Computed values

crystal; system; theory; remark; result
bare TiN(100); "N atom (in C6H18N3Sn; bonded to 2 C and Sn, and to Ti of the surface; one of 3 alike) of the adsorbed product of the step Sn(NMe2)4 → Sn(NMe2)3* + NMe2*, coverage 0.86 per nm²"; r²SCAN ΔSCF on r²SCAN+rVV10 geometries; "not checked against measurements; the product may have lower forms"; initial-state ΔBE of N 1s (reference: N bonded to 2 C and Sn in Sn(NMe2)4 vapor, work function of the adsorbate-free surface added) 0.38 eV
Si3N4/GaN (polar faces); "N atom (bonded to 2 Si at 1.63 to 1.65 Å with an angle of 118°; 2.8 Å from the defect's centre; 3.5 Å into the amorphous Si3N4 from the interface at the Ga face (0001) of GaN) at an N vacancy (charge 0; spin moment 1 μB; 5.1 Å into the amorphous Si3N4 from the interface at the Ga face (0001) of GaN) in a stack"; PBEsol ΔSCF on HSE06 geometries; "atoms' shifts narrowly missed their lab check; one small model of the interface; includes a wider rearrangement of the stack; atoms move off their sites; a lower structure may be missing; includes this model's interface dipole"; "initial-state (IS) core-level shift ΔEIS of N 1s, with the mean binding energy inside the defect-free GaN taken as zero -2.34 eV; screening part of ΔBE(N 1s) vs. avg. BE inside defect-free GaN 0.56 eV"
clean m-ZrO2(-111); N atom (bonded to N and O) of intact adsorbed N2O, at a coverage of 0.75/nm²; r²SCAN ΔSCF on r²SCAN+rVV10 geometries; not checked against measurements; initial-state part of the N 1s shift (relative to N bonded to N and O in gaseous N2O) 0.69 eV
Al2O3/GaN(0001) stack; "N atom (bonded to 3 Ga at 1.85 Å; 2.1 Å from the defect's centre; 3.5 Å into the GaN from the interface at the N face (000-1) of GaN) at a Ga vacancy (charge -2; spin moment 1 μB; 4.2 Å into the GaN from the interface at the N face (000-1) of GaN) in a stack"; PBEsol ΔSCF on HSE06 geometries; "atoms' shifts narrowly missed their lab check; one small model of the interface; the glass has partly ordered"; "initial-state N 1s binding energy shift relative to the same atom in the defect-free structure -1.77 eV; N 1s ΔBE, final-state part (with defect minus without, same atom) -0.28 eV"
pseudomorphic Al0.25Ga0.75N on GaN(0001); "N atom (bonded to 4 Ga at 1.94 to 1.96 Å; 3.2 Å from the defect's centre; 6.1 Å into the GaN from the interface at the N face (000-1) of GaN) at an N vacancy (charge 0; spin moment 1 μB; 6.2 Å into the GaN from the interface at the N face (000-1) of GaN) in a stack"; PBEsol ΔSCF on HSE06 geometries; "atoms' shifts narrowly missed their lab check; one small model of the interface; the alloy is an ordered stand-in"; "initial-state N 1s binding energy shift relative to the same atom in the defect-free structure 0.03 eV; N 1s ΔBE, final-state part (with defect minus without, same atom) -0.16 eV"